First-principles data

At the HSE03 level, CaAgGeSi₂ [I4mm] shows an electronic density of states near the Fermi level (within about 0.2 eV) of 0.207 states/eV per atom.
At the mBEEF level, Ag₃Si [Pmm2] (remark: doubtful: it includes the strain energy of another functional's geometry) shows a formation energy from the elements of 0.24 eV per atom.
According to DFT (r2SCAN), MgIn₃O [Pm-3m] has a softest optical mode frequency at q = 0 (negative if unstable) of -124.8 cm-1.
According to DFT (LDA), Sc2In3Ga3N8 [P3m1] (remark: doubtful: it includes the strain energy of another functional's geometry) has a formation energy from the elements of -0.77 eV per atom.
According to DFT (r2SCAN), MgZn2Sn2Se5 [R3m] has a softest optical mode frequency at q = 0 (negative if unstable) of -48.45 cm-1.
According to DFT-PBEsol, AuGe2 [C2/c] (remark: doubtful) has a crystal density of 10.40 g/cm3.
According to PET-MAD-S 1.6 (machine-learned potential), CsYSeTe [R3m] has an incompressibility of 34 GPa.
At the DFT (r2SCAN) level, RbKO [P42/mmc] (remark: without LO-TO splitting) shows a highest optical phonon frequency at Γ of 299 cm-1.
According to DFT-PBEsol, Ta₂Ti₂C₃ [R3m] has a cell volume per atom of 11.7 Å3/atom.
At the optB86b-vdW level, ZnGePAs [R3m] (at 1 GPa) shows a cell volume per atom of 21.4 Å3/atom.
At the DFT-PBEsol level, BeCdSe₂ [Pmn2₁] shows an electron effective mass m* of 0.15 m₀.
According to DFT (r2SCAN), Ba₅Bi₂OSe [P4/mmm] (on the lattice of Ba5Bi2OTe) has a softest optical mode frequency at q = 0 (negative if unstable) of -70.17 cm-1.
At the DFT-PBEsol level, aluminium monoxycarbide [R-3m] (at 12 GPa) (remark: without LO-TO splitting) shows a highest optical phonon frequency at Γ of 819 cm-1.
According to DFT (r2SCAN), Sn₂Si₂CGe₃ [Amm2] has an electronic density of states near the Fermi level (within about 0.2 eV) of 0.110 states/eV per atom.
At the DFT (LDA) level, TaW₂Ge₆ [C222] shows an electronic density of states near the Fermi level (within about 0.2 eV) of 0.369 states/eV per atom.
According to SOGGA11, Sc₃Sb₂S [Immm] (on the lattice of Sc3As2S) has an electronic density of states near the Fermi level (within about 0.2 eV) of 0.334 states/eV per atom.